## SrTiO3 in the perovskite structure with 1 La and 1 Al substituting for Sr and Ti, respectively, per 4 f.u., lowest arrangement found, (001) film clamped to the lattice of SrMoO3, space group P1, pseudocubic axes a ≤ b
DFT-LDA results
remark: not checked against measurements; for one orientation of the dopants; omits the quantum motion that keeps real SrTiO3 non-polar; includes local shifts around the defects
mean Ti polar displacement ⟨ua⟩: 0.040 Å
average polar displacement of Ti along b: 0.048 Å
polar displacement parallel to c averaged over titanium sites: 0.006 Å

## C54 TiSi2(001) / about 5 Å of melt-quenched TaN / C54 TiSi2(001) junction, the lowest in energy of 3 small samples, listed from the bottom up, close-packed rows parallel, with a the shortest axis and c the longest
r2SCAN meta-GGA results
remark: this method missed its lab check; a learned potential made the glass; the film is partly ordered; the film has reacted with the leads; the parted faces rebuild
W_sep (relaxed) at the weakest rigid cut: 2.89 J m⁻²

## gaseous Mo(CO)5(N2)⁺, doublet, cation of: pentacarbonyl(dinitrogen)molybdenum
ωB97X-D3(BJ) results
highest Hirshfeld spin population on one carbonyl ligand: 0.10
Hirshfeld spin population on the dinitrogen ligand: 0.05

## InN (P63mc), slip by 1/3[1-100] on (0001), in the glide set, under 3% tensile strain along the plane's normal, counting the work against that constant stress
HSE06 on r²SCAN geometries results
remark: not checked against measurements; the cell has little or no gap
unstable stacking energy, atoms relaxed only perpendicular to the fault plane: 1297 mJ/m²
generalized stacking fault energy (GSFE) at the end of the slip path, relaxed only normal to the fault plane: 76.8 mJ/m²

## F-terminated amorphous SiO2 (4.1 F nm⁻²), Cl atom (in Cl3MoO; bonded to Mo; one of 3 alike) of reacted MoOCl4 (split into Cl3MoO (on O) and Cl (on Si)), adsorption density 0.69 nm⁻²
PBEsol ΔSCF on r²SCAN+rVV10 geometries results
remark: not checked against measurements; one small patch, and a learned potential made the glass; the surface is metastable, as it has a lower form; other products may be lower
Cl 2p3/2 XPS chemical shift referenced to the Cl atom bonded to Mo in the free MoOCl4 molecule: -0.61 eV

## gaseous ZnC7H16O in the saturated vapor over solid Zn4(OCH2tBu)4(Et)4, molecular crystal, space group P42/n, 2 formula units per primitive cell
PBE0-D4//rev-vdW-DF2 results
remark: the same calculation in rev-vdW-DF2 missed its lab check on differences between like compounds; melting and decomposition are ignored; this method overstates metal-organics' vapor pressures, on average over tenfold; a very soft mode may overstate the entropy and pressure
amount fraction at the temperature at which the equilibrium vapour pressure is 1 Torr: 0.0086

## reaction Mo((CH3)3CN)(N(CH3)2)* → Mo((CH3)3CN)* + N(CH3)2* on Si-terminated Mo5Si3(110)
harmonic transition-state theory on RPBE//rev-vdW-DF2 results
remark: a ligand is bound by another atom than usual; the barrier may be too low, as DFT didn't follow the whole path
200 °C forward rate constant, log10(k/s⁻¹): 8.0
300 °C forward rate constant, log10(k/s⁻¹): 9.0
400 °C forward rate constant, log10(k/s⁻¹): 9.8

## Ge-Ge bond-breaking attack of OH⁻(aq) on the GeH(GeH3)(OH)-GeH3 cluster model of germanium, associative pathway, 3 additional explicit waters, etchant concentration 1 mol/L
ωB97M-V/C-PCM//B3LYP-D4 results
remark: this method missed its lab check; the change with temperature is unreliable; ωB97M-V's barriers for Ge and SiGe are far above those from measured etch rates
log10 of the per-bond transition state theory rate in s⁻¹ at 80 °C in 1 M etchant: 1.0

## splitting of Ru(acac)2 adsorbed on Ru(10-15) into surface-bound Ru(CH3C(O)CHC(CH2)O)(acac) and one H adatom, acac: acetylacetonate
harmonic transition-state theory on RPBE//rev-vdW-DF2 results
200 °C forward rate constant, log10(k/s⁻¹): 7.5
300 °C forward rate constant, log10(k/s⁻¹): 8.3
400 °C forward rate constant, log10(k/s⁻¹): 8.9
log10 of the reverse rate constant in s⁻¹ at 300 °C, per site at unit coverages: 2.8

## loss of one I atom from adsorbed AlI3 to the Al/Sc-terminated Al3Sc(111) surface, leaving AlI2* and I*
r²SCAN+rVV10//rev-vdW-DF2 results
remark: the same calculation in rev-vdW-DF2 missed its lab check
Ea from the adsorbed reactant: 0.18 eV
transition-state energy relative to the gas-phase reactant: -2.35 eV

## MoSe2 (bottom)/H-WSTe (top) bilayer with AbA BaB stacking and S-W-Te planes in ascending order, anion positions in capital letters, lowest plane first, strained to remove the lattice mismatch
rev-vdW-DF2 results
remark: not checked against measurements
VBM energy with the top-side vacuum level set to zero: -3.918 eV
conduction band edge Ec relative to the vacuum level on the upper side: -3.280 eV

## CH2C(O)CHC(CH2)O on the (111) surface of molybdenum
optB88-vdW//rev-vdW-DF2 results
remark: the same calculation in rev-vdW-DF2 missed its lab check
formation energy referenced to gas-phase CH4, H2O and H2: 2.57 eV

## the gas-phase reaction Ru(C2H5)Cp(CO) + Si(NH2)4 → RuH(NHSi(NH2)3)(C2H5)Cp(CO), second reactant: a molecular model of an amino group; surface modeled: silicon nitride
transition-state theory with Eckart tunneling on r²SCAN-D4//ωB97X-D3(BJ) results
remark: not checked against measurements
log₁₀ of the second-order rate constant (cm³ molecule⁻¹ s⁻¹) in the infinite-pressure limit at 100 °C: -24.8
log₁₀ of the second-order rate constant (cm³ molecule⁻¹ s⁻¹) in the infinite-pressure limit at 200 °C: -22.8
log₁₀ of the second-order rate constant (cm³ molecule⁻¹ s⁻¹) in the infinite-pressure limit at 300 °C: -21.5
log₁₀ of the second-order rate constant (cm³ molecule⁻¹ s⁻¹) in the infinite-pressure limit at 400 °C: -20.6

## rutile titania (P42/mnm), vacant oxygen site, charge +1, spin 1/2, about Cs symmetry, nucleus: Ti with 6 O at 1.87 to 2.02 Å, 2.82 Å from the atom with the most spin
r²SCAN on HSE06 geometries results
remark: the defect's images may have set the spin's place; its structure isn't quite that of the measured centre
site spin magnetisation (Voronoi-cell integration): 0.144 electrons

## Cl_Pd in the outermost atomic layer of Pd(111), Cl displaced from the lattice site after relaxation
rev-vdW-DF2 results
Cl height above the topmost atoms of the clean surface: 1.54 Å
off-site displacement of Cl: 2.05 Å
shortest Cl–Pd distance: 2.35 Å
q_Bader(Cl): -0.35 e
maximum displacement of the host atoms: 0.06 Å

## clean C54-TiSi2(001) surface, reaction Hf(NEtMe)4 → Hf(NEtMe)3* + NEtMe* (with further changes of bonds; Hf(NEtMe)4 = tetrakis(ethylmethylamido)hafnium), slab cell with a surface area of 1.57 nm²
optB88-vdW//r²SCAN+rVV10 results
remark: r2SCAN+rVV10 missed its lab check on barriers; includes a rearrangement of the surface; its electronic state is in doubt; other bonds change too; the saddle may be that of another motion; the slab has a lower form
transition-state energy relative to the adsorbed state: 0.55 eV

## fcc Cu(001) / Al-terminated θ-CuAl2(001) junction, bottom-to-top order, 29:5 surface-cell match, maximum strain 0.7%, 3° twist between close-packed rows of successive crystals
PBEsol + Landauer transport results
remark: the same calculation in r2SCAN missed its lab check on sharp joins of pure metals; an idealized interface
RA: 0.936 fΩ m²
mean electron reflection probability: 51.1 %
Landauer conductance per unit area: 0.5463 ×10¹⁵ S/m²

## wurtzite gallium(III) nitride, arsenic on the gallium site, ground-state configuration in each charge state
DD-r²SCAN results
remark: not checked against measurements
lowest diagonal component of the elastic dipole tensor in its principal axes, for charge state +2 and a Fermi level at the valence band edge (positive if it swells the crystal): -3.6 eV
intermediate principal value of the force dipole tensor (elastic dipole, positive for dilation of the crystal) in the +2 charge state, EF at the valence band top: 2.3 eV
elastic dipole tensor, max. principal value (q = +2, EF at VBM, > 0 for expansion): 2.3 eV

## zincblende Si0.5Ge0.5, tantalum on the silicon site, alloy with ordered site occupancies, energetically preferred defect structure taken separately for each charge
HSE06 hybrid DFT results
remark: not checked against measurements
relaxation volume for q = +1, EF at the VBM: -3.2 Å3
relaxation volume in charge state +1 with the Fermi level at the conduction band minimum: -6.0 Å3
minimum dE_f/dε over defect orientations for biaxial tensile strain in the (001) plane, q = +1, EF at the VBM: -24 meV/%
upper bound over defect orientations of the formation energy change per unit tensile biaxial strain in the (001) plane, charge +1, Fermi level at VBM: 114 meV/%
rate of change of the formation energy with uniaxial-stress tensile strain along [110], q = +1, Fermi energy at the valence band edge, lowest value over orientations: -65 meV/%
maximum strain derivative of the defect formation energy over orientations, uniaxial tension along [110], charge state +1, Fermi level at the VBM: 93 meV/%

## CaCu5 (P6/mmm)
RPBE results
remark: not checked against measurements
areal ballistic conductance for transport normal to the (0001) plane: 0.888 ×10¹⁵ S/m²
areal ballistic conductance for transport normal to the (10-10) plane: 0.609 ×10¹⁵ S/m²
areal ballistic conductance for transport normal to the (11-20) plane: 0.624 ×10¹⁵ S/m²
areal ballistic conductance for transport normal to the (10-11) plane: 0.822 ×10¹⁵ S/m²
⟨G/A⟩ in the ballistic limit, averaged over all plane normals: 0.734 ×10¹⁵ S/m²

## polar orthorhombic (Pca21) Hf0.5Zr0.5O2 with Sc on 6.25% of the cation sites and compensating vacancies on 1.56% of the O sites, (001) film under -1% biaxial strain, one quasirandom Hf15Zr15Sc2O63 supercell, lowest of the unconstrained polarization-reversal paths found, 32 f.u. reversed
DFT-LDA results
remark: not checked against measurements; the path passes a structure below both polar states
barrier height for polarization switching: 32.1 meV per formula unit

## Al1 Pt1 (P213), freestanding nanowire (growth direction [110], diameter 0.8 nm), Al12Pt12 per period, 24 atoms in total
r2SCAN meta-GGA results
remark: this method missed its lab check on elements' work functions
WF: 4.70 eV

## isolated Si⁰–Rh⁰ atom pair, lowest electronic state found, relative to the separated-atom limit
scalar-relativistic ωB97M-V results
remark: not checked against measurements
E_int at R = 0.2 Å: 11303.8 eV
E_int at R = 0.25 Å: 6926.6 eV
E_int at R = 0.3 Å: 4553.6 eV
E_int at R = 0.35 Å: 3171.7 eV
E_int at R = 0.4 Å: 2257.3 eV
E_int at R = 0.45 Å: 1613.5 eV

## Pt2Al3 (P-3m1), Pt vacancy
RPBE + dilute-defect thermodynamics results
remark: not checked against measurements
low-temperature effective formation energy at exact stoichiometry: 1.42 eV